| Formula | Theory | Remark | Shortest interatomic distance to Ti at the equilibrium adsorption site (lowest in energy) [Å] | Adatom z coordinate at its ground-state site, with the clean surface's topmost atom at z = 0 [Å] | Bader charge q in the most favorable site [e] | Hirshfeld spin moment (absolute value) of the adsorbed atom at its global-minimum adsorption site [μB] |
|---|---|---|---|---|---|---|
| a single V adatom on bare TiN(111), ending in Ti | rev-vdW-DF2 | the program warned about an electronic state | 2.59 | 1.97 | -0.36 | 2.67 |